Computed values

Within DD-RSH-CAM, a Ni dopant on a Ca site in CaF2 (calcium fluoride) (space group Fm-3m) (remark: this charge state isn't settled) is found to have a distance from the Ni atom to its nearest neighbour, F (charge +4) of 1.71 Å, a displacement of the Ni atom from the lattice site (charge +4) of 0.63 Å, a distance from the Ni atom to its nearest neighbour, F (charge +3) of 1.87 Å, a displacement of the Ni atom from the lattice site (charge +3) of 0.41 Å, a distance from the Ni atom to its nearest neighbour, F (charge +1) of 2.08 Å and a displacement of the Ni atom from the lattice site (charge +1) of 0.00 Å.